Calculated properties

- (010)-oriented Zr3Co surface (space group Cmcm), no spin: DFT-PBEsol surface energy 1.57 J/m2